DFT results

According to PBEsol, MgZn2O3 [Cm, #8] (Cm chemical order, 39% hetero-pairs) has a V/N of 11.9 Å^3/atom.
At the rVV10 level, SnCdSeTe [R3m] shows a formation energy from the elements of -0.37 eV atom⁻¹.
At the PET-OMat-S (machine-learned potential) level, Cd2STe [P-4m2, #115] shows a V/N of 31.0 Å^3/atom.
At the PBE level, Ca3ZnO4 [R-3m, #166] shows a wavenumber of the lowest-lying optical phonon at the Brillouin zone centre (negative if imaginary) of 66.83 cm^-1, a direction-averaged optical dielectric constant of 4.161, an orientationally averaged refractive index in the long-wavelength limit of 2.040 and a linear birefringence (e-ray index minus o-ray index) of -0.039.